Crystal; Symmetry; Case; Theory; Remark; Result
Ta55Sb8Se10; C2; -; r²SCAN; -; "volumetric mass density 13.29 g/cm³; decomposition energy ΔE_d (compound minus competing phases) 76 meV per atom; cohesive energy (E_coh) 6.85 eV/atom; density of states at the Fermi level 0.63 per eV per atom"
Ac2S3; Pnma; -; HSE06; -; formation enthalpy -2.44 eV/atom
K2AuBi; Cmcm; -; r²SCAN; -; "volumetric mass density 5.66 g/cm³; decomposition energy ΔE_d (compound minus competing phases) -29 meV per atom; cohesive energy (E_coh) 2.38 eV/atom"
Nb2MoCN2; P-6m2; -; r²SCAN; -; "volumetric mass density 8.32 g/cm³; decomposition energy ΔE_d (compound minus competing phases) 34 meV per atom; cohesive energy (E_coh) 6.86 eV/atom; density of states at the Fermi level 0.14 per eV per atom"
Cu2IrO5; C2/c; -; r²SCAN; -; net magnetic moment μ 0.00 μ_B/atom
Li2Co12Ni7; P-3m1; -; r²SCAN; -; "elongation of the crystal's equilibrium form 1; Wulff shape flatness 1.81; surface area fraction of the dominant form on the equilibrium crystal shape 47 %; Wulff-averaged surface energy 1.68 J/m^2; ΔE_f (5 nm particle) 0.176 eV/atom"
ordered SnTe0.25S0.75; Pm; -; r2SCAN+rVV10; -; average volume per atom 26.8 Å³/atom
NaCu6Ta8O24; Pm-3; -; r²SCAN; the magnetic order is undecided; "largest site-resolved magnetic moment 0.18 Bohr magnetons; magnetisation μ_0M 0.03 T; magnitude of the spin polarisation of the Fermi-level density of states 100 %; energy of the lowest non-ferromagnetic order relative to the ferromagnetic state 1 meV per magnetic atom"
LiMnSe2; I-42d; (103)-oriented surface; r²SCAN; -; work function φ 5.23 eV
MgPd2Al; Fm-3m; -; r²SCAN; -; "volumetric mass density 7.40 g/cm³; decomposition energy ΔE_d (compound minus competing phases) -2 meV per atom; cohesive energy (E_coh) 4.21 eV/atom; density of states at the Fermi level 0.36 per eV per atom"
gadolinium aluminum garnet (Gd3Al5O12); -; -; an estimate of Ce³⁺'s light (r2SCAN+U ΔSCF and a learned potential's force constants); -; "estimated Stokes shift for trivalent cerium 0.33 eV; estimated PL linewidth of each Ce(III) doublet component at T = 300 K 254 meV"
KRu2S2; I4/mmm; face: (0 0 1); r²SCAN; -; "Wulff-averaged surface energy 0.64 J/m^2; surface area fraction of the dominant form on the equilibrium crystal shape 39 %; Wulff shape flatness 2; elongation of the crystal's equilibrium form 1; ECS sphericity 0.87; ΔE_f (5 nm particle) -0.574 eV/atom"
MnZnSb; P2_1/m; -; r²SCAN; -; theoretical VBM–CBM gap 0.00 eV
Ni3Al2Ge; P4/mmm; (001)-oriented surface; r²SCAN; on (001), O next to Ge, H to Ge and Ni; "r2SCAN E_act for surface dissociation of H2O (gas-phase initial state) 0.77 eV; kinetic barrier to dissociation of surface-bound H2O with the r2SCAN meta-GGA 0.91 eV; E_TS for H2O dissociation in r2SCAN 0.77 eV"
Ba2AcAlO5; I4/mcm; -; HSE06; -; theoretical VBM–CBM gap 4.96 eV
Ni2GaSi3; C222_1; -; r²SCAN; -; "volumetric mass density 5.79 g/cm³; decomposition energy ΔE_d (compound minus competing phases) 65 meV per atom; cohesive energy (E_coh) 4.67 eV/atom; density of states at the Fermi level 0.15 per eV per atom"